According to r2SCAN, Cr3Ni3Rh2 (space group Immm) has an E_form of -0.01 eV/atom.

According to r2SCAN, Ca10Al6Ge9 (space group R-3m) has an E_form of -0.64 eV/atom.

According to r2SCAN, La4Cu6MgS10 (space group P-1) has an E_form of -1.49 eV/atom.

According to r2SCAN, AuSn (space group Fm-3m) has an E_form of -0.09 eV/atom. Measurements on AuSn (hexagonal, P63/mmc) find a formation enthalpy of -30.5 kJ/mol (298 K).

According to r2SCAN, Ni5GaB2 (space group Immm) has an E_form of -0.27 eV/atom.

According to r2SCAN, NaClF2 (space group P63/mmc) has an E_form of -1.74 eV/atom.

According to r2SCAN, Ca2Cu2ZrS5 (space group C2/m) has an E_form of -1.59 eV/atom.

According to r2SCAN+rVV10, SrCaS2 (space group P4/mmm) has an E_form of -2.46 eV/atom.

At the r2SCAN level, LiVOsGe (space group F-43m) shows an E_form of -0.37 eV/atom.

According to r2SCAN, LaAgAl2 (space group Cmcm) has an E_form of -0.43 eV/atom.

At the r2SCAN level, LaYIn3 (space group Cmcm) shows an E_form of -0.63 eV/atom.

According to r2SCAN+rVV10, Cs3KAg2H6 (space group P-3m1) has an E_form of -0.18 eV/atom.

At the r2SCAN level, W2FeIr9 (space group P4/mmm) shows an E_form of -0.29 eV/atom.

At the r2SCAN+rVV10 level, K5Na3Cl8 (space group R-3m) shows an E_form of -2.21 eV/atom.

According to r2SCAN, K2Zr(PO4)2 (space group P-3) has an E_form of -2.82 eV/atom.

At the r2SCAN+rVV10 level, CsInThBr6 (space group P-31c) shows an E_form of -1.69 eV/atom.

According to r2SCAN, SrPdGe (space group P21/c) has an E_form of -0.80 eV/atom.

At the r2SCAN+U level, Li4AlCr3O8 (space group P2/m) shows an E_form of -2.57 eV/atom.

According to r2SCAN+U+rVV10, TlMnInBr6 (space group P-31c) has an E_form of -1.06 eV/atom.

At the r2SCAN+rVV10 level, Rb2CaUS4 (space group P2/m) shows an E_form of -1.91 eV/atom.

At the r2SCAN level, CePaN2Se (space group I4mm) shows an E_form of -2.02 eV/atom.

According to r2SCAN+U+rVV10, Na2LiVBr6 (space group R3) has an E_form of -1.45 eV/atom.

According to r2SCAN, La4NiRh2 (space group Fdd2) has an E_form of -0.52 eV/atom.

At the r2SCAN+rVV10 level, C4N4S4Cl2 (space group Pbca) shows an E_form of 0.22 eV/atom.

At the r2SCAN+rVV10 level, CsTlI2Br6 (space group P-1) shows an E_form of -0.66 eV/atom.

At the r2SCAN level, Rh2Te (space group P-62m) shows an E_form of -0.18 eV/atom.

According to r2SCAN, Sc2MgPd2 (space group Immm) has an E_form of -0.70 eV/atom.

According to r2SCAN+rVV10, Ba3O2 (space group I41md) has an E_form of -2.18 eV/atom.

According to r2SCAN, V3Mn8In (space group P3m1) has an E_form of 0.06 eV/atom.

According to r2SCAN+U, Sr2FeMoO6 (space group P21/c) has an E_form of -2.56 eV/atom.

According to r2SCAN, CaLa2Sc2In5 (space group P4/mbm) has an E_form of -0.50 eV/atom.

At the r2SCAN level, YSc3Ir2 (space group Pmc21) shows an E_form of -0.83 eV/atom.